Computed values

| Crystal | Symmetry | Functional | Average partial charge on iron by Bader partitioning [e] | Average partial charge on ruthenium by Bader partitioning [e] | Average partial charge on aluminum by Bader partitioning [e] |
|---|---|---|---|---|---|
| FeRu6Al5 | Immm | r2SCAN | 0.55 | -1.81 | 2.06 |